Crystal  Space group  System  Theory  Remark  Result
Ni₇Ge  P6̄m2  -  DFT (r2SCAN)  doubtful  volume 11 Å³ per atom
Cd₆S₄SeTe  Cm  -  hybrid DFT (HSE06)  -  computed smallest direct gap 1.207 eV
BaPbTi₂O₆  Amm2  uniaxially strained by +2.4% along [010], zero transverse strain  BLYP  -  computed band gap 2.6 eV
C9H8INO2S  P-1  at 3 GPa  rVV10  -  computed smallest direct gap 2.637 eV